formula	space group	method	lattice constant a [Å]	lattice constant c [Å]	density [g/cm³]	mean distance to the nearest neighbour [Å]
HgSnSTe	P4/mmm	DFT-PBEsol	4.075	6.194	7.734	2.881